Calculated properties

When TlK4CuO2S (P4/mmm) is calculated with MACE-MPA-0 (machine-learned potential), the mean atomic volume is 27.8 A^3/atom.

When CsKSeF6 (P312) is calculated with PBEsol (remark: without LO-TO splitting), the maximum zone-center phonon frequency (no LO-TO splitting) is 515 cm-1.

When GaAlBSb3 (Cm) is calculated with HISS (remark: doubtful), the calculated E_gap is 0.41 eV.

We ran PBEsol on BiTaO4 (Cm) (remark: without LO-TO splitting) and found that its maximum zone-center phonon frequency (no LO-TO splitting) is 730 cm-1.